DFT results

post-perovskite NaIrO3, wavelength: 633, thickness: 10 by PBEsol, for the best-conducting or the mean polarisation => first plasmon energy Ep (best-conducting or mean polarisation) 1.75 eV
Y4NiCu3Si4 (space group P-6m2), wavelength: 633, thickness: 10 by PBEsol, for the best-conducting or the mean polarisation (remark: above a zero of ε1 at 0.36 eV that is too damped to count) => first plasmon energy Ep (best-conducting or mean polarisation) 14.86 eV
TlNb3S6 (space group P-62m) by r2SCAN, for the best-conducting or the mean polarisation => first plasmon energy Ep (best-conducting or mean polarisation) 0.96 eV
SrMg2Al2 (space group I4/mmm), wavelength: 300, thickness: 10 by PBEsol, for the best-conducting or the mean polarisation => first plasmon energy Ep (best-conducting or mean polarisation) 10.92 eV
Ni2AsPo2 (space group P63/mmc) by r2SCAN+rVV10, for the best-conducting or the mean polarisation => first plasmon energy Ep (best-conducting or mean polarisation) 18.33 eV
HfTa10O25 (space group P-4m2), wavelength: 633, thickness: 10 by r2SCAN, for the best-conducting or the mean polarisation => first plasmon energy Ep (best-conducting or mean polarisation) 2.02 eV
Cd6As (space group P4/mmm) by r2SCAN+rVV10, for the best-conducting or the mean polarisation => first plasmon energy Ep (best-conducting or mean polarisation) 8.80 eV
SrIrGe3 (space group I4mm), wavelength: 532, thickness: 10 by PBEsol, for the best-conducting or the mean polarisation (remark: above a zero of ε1 at 1.10 eV that is too damped to count) => first plasmon energy Ep (best-conducting or mean polarisation) 15.41 eV
Mg5Ag3Sb (space group P63/mcm) by r2SCAN, for the best-conducting or the mean polarisation => first plasmon energy Ep (best-conducting or mean polarisation) 11.30 eV
Li3BaHg2 (space group P6/mmm), wavelength: 555, thickness: 10 by PBEsol, for the best-conducting or the mean polarisation => first plasmon energy Ep (best-conducting or mean polarisation) 4.14 eV
yttrium dodecaboride (space group Fm-3m), wavelength: 633, thickness: 10 by r2SCAN, for the best-conducting or the mean polarisation => first plasmon energy Ep (best-conducting or mean polarisation) 1.55 eV
TlBa2PbO6 (space group R-3) by r2SCAN, for the best-conducting or the mean polarisation => first plasmon energy Ep (best-conducting or mean polarisation) 23.13 eV
CaPdZn4 (space group P-6m2), wavelength: 532, thickness: 10 by PBEsol, for the best-conducting or the mean polarisation => first plasmon energy Ep (best-conducting or mean polarisation) 11.19 eV
PdSbTe (space group P213) by r2SCAN, for the best-conducting or the mean polarisation => first plasmon energy Ep (best-conducting or mean polarisation) 17.44 eV
LuS3 (space group Cmcm) by r2SCAN+rVV10, for the best-conducting or the mean polarisation => first plasmon energy Ep (best-conducting or mean polarisation) 20.30 eV
CsCl-type LiAu (space group Pm-3m) by r2SCAN, for the best-conducting or the mean polarisation => first plasmon energy Ep (best-conducting or mean polarisation) 7.81 eV